Simulation summary

BaSrTi$_{2}$O$_{6}$ (BST50) (P4/mmm), -2.4% strain applied along the [110] axis by DFT (PBEsol) -> energy difference ΔE with respect to the unstrained lattice 6.818 meV/atom, longitudinal stress in uniaxial tension (+) or compression (−) -7.416 GPa
In$_{4}$PAsSb$_{2}$ (R3m) by PET-OMAD-S (machine-learned potential) (remark: without LO-TO splitting) -> top zone-centre optical mode 296 cm^-1
MgCdCo$_{2}$O$_{4}$ (magnesium cadmium cobalt oxide) (Pm) by DFT (PBEsol) -> V/N 12 Å^3/atom
BaCaW$_{2}$O$_{8}$ (barium calcium tungsten oxide) (I-4), (001) plane strained biaxially by -1% by DFT (PBEsol) -> energy difference ΔE with respect to the unstrained lattice 1.342 meV/atom, direction-averaged in-plane stress σ$_{ip}$ (positive for tension) -1.343 GPa